Computed values

Compound & Symmetry & Functional & ε′(633 nm) & Imaginary part of the dielectric function at 633 nm \\
\hline
HfZrCu2Ga2 & P-6m2 & r²SCAN & 0.81 & 19 \\